Calculated properties

- LaAl3Si (I4mm, no. 107), Ga_Al center (5-fold site), sublattice concentration 1/15: DFT (r2SCAN) density of states within about 0.4 eV of the Fermi energy 0.407 states/eV per atom